Computed values

amorphous Ge–Se–S (20 at.% Ge, 64 at.% Se and 16 at.% S) / r2SCAN (remark: a learned potential made the glass) / static relative permittivity εr: 6.937
amorphous Ge–Te–Se (15 at.% Ge, 50 at.% Te and 35 at.% Se) / r2SCAN+rVV10 (remark: a learned potential made the glass) / vibrational specific heat (harmonic, T = 500 K): 0.240 J g⁻¹ K⁻¹ / vibrational specific heat (harmonic, T = 600 K): 0.241 J g⁻¹ K⁻¹
amorphous Ta73Ti27 oxide / r2SCAN+rVV10 (remark: a learned potential made the glass) / vibrational specific heat (harmonic, T = 100 K): 0.141 J g⁻¹ K⁻¹ / vibrational specific heat (harmonic, T = 150 K): 0.211 J g⁻¹ K⁻¹ / vibrational specific heat (harmonic, T = 200 K): 0.265 J g⁻¹ K⁻¹ / vibrational specific heat (harmonic, T = 250 K): 0.306 J g⁻¹ K⁻¹ / vibrational specific heat (harmonic, T = 300 K): 0.337 J g⁻¹ K⁻¹ / vibrational specific heat (harmonic, T = 400 K): 0.378 J g⁻¹ K⁻¹
amorphous SiC (atomic ratio Si:C = 67:33, 2.352 g/cc) / r2SCAN+rVV10 (remark: a learned potential made the glass; this method failed its lab check; its conductivities tend to be low) / κAF at room temperature: 0.764 W/(m·K) / α(300 K): 0.431 mm²/s